crystal; symmetry; theory; result
Cs2NpO4(O2); No. 71; DFT-HSE06; sizes of the largest moments within atomic spheres (O) 0.32 μB
LiCrP2O7; No. 4; DFT-HSE06; sizes of the largest moments within atomic spheres (Cr) 2.45 μB
MgNiF4; I41md; DFT-HSE06; sizes of the largest moments within atomic spheres (Ni) 1.76 μB
Cs2NbCl6; No. 139; DFT-HSE06; sizes of the largest moments within atomic spheres (Nb) 0.64 μB